Computed values

1. HfO₂ (Pca2₁) doped with Sn at 6.25% of the cation sublattice, (001) film at 0% biaxial strain, one quasi-random Hf30Sn2O64 cell: r2SCAN+rVV10 mean Born effective charge on Sn atoms 4.55 e, mean Born effective charge on Hf atoms 5.19 e, mean Born effective charge on O atoms -2.58 e
2. amorphous In-Zn-O with In:Zn = 1:2, O atom (neighbours Zn at 1.88 Å (which has 3 O), Zn at 1.99 Å (4 O), Zn at 2.14 Å (4 O), In at 2.20 Å (6 O); 3.05 Å from the defect) at an O vacancy (charge +2; the missing O was bonded to 4 Zn; nearest metals Zn at 2.0 Å, Zn at 2.1 Å, Zn at 2.3 Å, Zn at 2.5 Å and Zn at 3.5 Å): r2SCAN ΔSCF (remark: not checked against measurements; a learned potential made the glass; includes a lasting rearrangement of the glass; without the cell's charged background, about 0.2 eV higher per unit of positive charge) ΔE_B(O 1s) with respect to the pristine-film O average 0.36 eV
3. reaction of WH₂Cl₄ with H₂ to form WH₃Cl₃ and HCl in the gas phase: r2SCAN-D4//ωB97X-D3(BJ) (remark: the same calculation in ωB97M-V missed its lab check on transition metals' reaction enthalpies) ΔH of reaction at 298 K 46.0 kJ/mol
4. amorphous Ga-Zn-O with Ga:Zn = 1:5, Zn atom (bonded to 5 O at 1.98 to 2.30 Å), defect-free, quenched sample 3: r2SCAN with semicore states (remark: such values missed their lab check; a learned potential made the glass; the sign means little, as η is near 1) ⁶⁷Zn quadrupole coupling C_Q (eQV_zz/h) 12.9 MHz